First-principles data

a mean-field microkinetic model on optB88-vdW//rev-vdW-DF2 (worse than guessing on published processes) predicts that thermal ALD of Rh on Rh(111) from Rh(acac)3, then HCOOH (doses: 10 Pa for 2 s then 100 Pa for 10 s, with 5 s purges, acac: acetylacetonate) (remark: this model missed its lab check; the model has no sink for the precursor's carbon, so any that stays limits growth; no growth of Rh, with solid C favoured; that may be false, as this functional puts deposition too far uphill) has a net Rh growth per cycle (200 °C) of 0.00 atoms/nm².
a mean-field microkinetic model on optB88-vdW//rev-vdW-DF2 (worse than guessing on published processes) predicts that thermal ALD of RhSi on Si-terminated MnP-type RhSi(011) (axes b < a < c) from Rh(acac)(CO)2, then SiH3Cl (doses: 10 Pa for 2 s then 100 Pa for 10 s, with 5 s purges, acac: acetylacetonate) (remark: this model missed its lab check; growth from the precursor alone may be false; the precursor already loosens a ligand as it lands; the model has no sink for the precursor's carbon, so any that stays limits growth; some by-products' volatility is assumed; saturation is unsure, as dense layers rebuild the surface; no growth of RhSi, with solid C favoured; that may be false, as this functional puts deposition too far uphill; not yet steady) has a net Rh growth per cycle (100 °C) of 0.011 atoms/nm² and a net Si growth per cycle (100 °C) of 0.015 atoms/nm².